Calculated properties

| Formula | Space group | Case | Method | Remark | Result | measured |
|---|---|---|---|---|---|---|
| L12 Fe3Ni | - | (111) surface plane, 6.0 Å thick | PET-OMat-S (machine-learned potential) | - | surface energy 2.22 J/m² | - |
| CaCdGeP2 | P63mc | Au substituting for Cd (AuCd), 1/6 substitution | MACE-MPA-0 (machine-learned potential) | - | substitution energy E_sub 0.44 eV | - |
| Bi2AsSbSe3Te3 | - | freestanding sheet | revPBE | doubtful: it includes the strain energy of another functional's geometry | ΔE_mix vs. isostructural 2D Bi3SbSe3Te3 and 2D As3SbSe3Te3 10.71 meV per atom | - |
| orthorhombic yttrium manganite | - | (100) surface plane, 8.4 Å thick | DFT (PBEsol) | - | E_vac − E_CBM 4.04 eV | - |
| 2H-copper aluminum oxide | - | neutral antisite Al on the Cu sublattice (AlCu), pure-element reservoirs, 32-atom supercell | MACE-MPA-0 (machine-learned potential) | - | ΔEf -0.83 eV | - |
| InAlN2 | P3m1 | Hg substituting for Al (HgAl) (site 1 of 3), 1/9 substitution | DFT (PBE) | - | a 3.376 Å; lattice parameter c 16.55 Å; average bond length at the dopant site (4 nearest neighbors) 2.347 Å; per-atom volume change ΔV/V0 2.591 % | - |
| PtNiAl2 | Pmn21 | (100) surface plane, 4.1 Å thick | PET-OMat-S (machine-learned potential) | - | surface energy 1.59 J/m² | - |
| demicheleite-(I) (bismuth sulfoiodide) | Pnma | - | HSE06@PBE | - | theoretical energy band gap 2.46 eV | optical gap = 1.58 eV (light polarised E perpendicular to c) |
| Co2Ni3Si10 | C2/m | Pt substituting for Ni (PtNi) (site 2 of 2), 1/6 substitution | DFT (PBE) | - | substitution energy E_sub -0.05 eV | - |
| 3R-niobium diselenide | - | freestanding sheet, 1L | optB86b-vdW | - | near-Fermi-level density of states (DOS, window half-width ≈ 0.2 eV) 0.889 states/eV per atom | - |
| CoAg2Cu | Cm | - | vdW-DF | - | near-Fermi-level density of states (DOS, window half-width ≈ 0.4 eV) 0.920 states/eV per atom; spin polarisation of the electronic states near the Fermi level -66.94 %; largest local spin magnetic moment μ_spin 1.659 μB | - |
| WMoSe2Te2 | P-6m2 | As substituting for Se (AsSe), 1/8 substitution | vdW-DF-cx | - | theoretical ε(lowest unoccupied) − ε(highest occupied) 0.000 eV | - |
| aluminum phosphate | P21 | (001) surface plane, 13.4 Å thick | DFT (PBEsol) | - | mean nearest-neighbour distance 1.571 Å; slab thickness between the outermost nuclei 10.06 Å; separation of the closest pair of atoms 1.495 Å | - |
| SnGe2SeTe2 | P3m1 | S substituting for Se (SSe), 1/4 substitution | MACE-MPA-0 (machine-learned potential) | doubtful: it includes the strain energy of another functional's geometry | substitution energy E_sub 0.12 eV | - |
| Al3PSb2 | Cm | neutral antisite P on the Sb sublattice (PSb), periodic cell with 30 atoms | DFT (r2SCAN) | - | avg. 1NN radial relaxation around the defect (+ outward, − inward) -0.208 Å; maximum host-atom displacement 0.221 Å | - |
| Cd3F2BrCl3 | Fmm2 | - | LAK | doubtful: it includes the strain energy of another functional's geometry | formation energy -1.69 eV/atom | - |